DFT results

compound, symmetry, system, functional, remark, result
diamond cubic Si, Fd-3m, "interstitial Sc, net spin 2 μB at charge +1 and 3 μB at charge 0", DD-r2SCAN, the spin is unsure; such values missed their lab check, emission width at 0 K (electron capture at charge +1) 0.08 eV; emission width at 0 K (hole capture at charge 0) 0.10 eV
monoclinic HfO2, P21/c, "vanadium (V, which isn't a vacancy) on Hf's site, net spin 1 μB at charge 0 and 2 μB at charge -1", HISS, such values missed their lab check, emission width at 0 K (electron capture at charge 0) 0.64 eV
4H-SiC, P63mc, "interstitial Fe, net spin 3 μB at charge +1 and 2 μB at charge 0, in a metastable form at charge 0", r²SCAN, such values missed their lab check, emission width at 0 K (electron capture at charge +1) 0.29 eV; emission width at 0 K (hole capture at charge 0) 0.39 eV
wurtzite GaN, "P63mc, hexagonal", "Na-on-Ga substitution, spin magnetic moments of 3 and 2 μB in charge states +1 and 0, respectively", HISS, the spin is unsure; such values missed their lab check, emission width at 0 K (electron capture at charge +1) 0.43 eV